At the r2SCAN+rVV10 level, ZrCl4 adsorbate on clean α-quartz SiO2(0001), siloxane-terminated (intact molecule, surface coverage 0.70 nm^-2) shows a smallest interatomic distance between non-bonded adsorbate Zr and surface O atoms of 3.57 Å and a largest change in Zr–Cl bond distance upon adsorption of 0.005 Å.